crystal; case; functional; remark; Ns↑ − Ns↓ in the atom's PAW sphere [electrons]; p-orbital spin population in the atom's PAW sphere [electrons]; spin-up minus spin-down d occupation in the atom's PAW sphere [electrons]
melt-quenched amorphous InGaZnO4 (quench rate 270 K/ps); "Ga atom (neighbours O at 1.80, 1.84 and 1.85 Å; nearest metal Zn at 2.88 Å; 1.98 Å from the defect) with the most spin in its sphere at an O vacancy (charge +1; the missing O was bonded to 2 Ga and 1 Zn; nearest metals Ga at 1.8 Å, Ga at 2.0 Å, Zn at 2.5 Å, Zn at 3.1 Å and In at 3.3 Å)"; HSE06 on r2SCAN geometries; "a learned potential made the glass; this form is never the stable one in HSE06"; 0.048; 0.068; 0.008